First-principles data

O vacancy near the interface of SiO2 on polar 4H-SiC surfaces, 1.2 Å into the amorphous SiO2 from interface 2, the C face, (000-1), of 4H-SiC against SiO2, total charge 0, reaction: among the atoms of Si-Si + H2, a step that breaks H-H and forms Si-H and Si-H | HSE06 (remark: one path at one site in one model; not checked against measurements) | E_IS relative to neutral site + H2(g) 0.01 eV | relative energy of the final state (zero: separated neutral site and H2 gas molecule) -2.03 eV